Calculations on ordered La$_3$N$_2$Se$_{0.5}$S$_{0.5}$ (space group C2/m) with HSE06 yield an average DOS within approximately ±0.4 eV of the Fermi level of 0.194 states/eV per atom and a La$_3$N$_2$S–La$_3$N$_2$Se mixing energy (P$\bar{3}$m1 endmembers as reference) of 3.768 meV/atom.

Calculations on In$_2$AsBi (space group I$\bar{4}$2d) with MS0 yield an E$_{form}$ of -0.1 eV/atom.